First-principles data

Q: What does DFT (PBEsol) give for Na<sub>2</sub>Ga<sub>2</sub>OSe<sub>3</sub> (C2, #5) (remark: without LO-TO splitting)?
A: The highest optical phonon frequency at Γ is 602 cm^-1.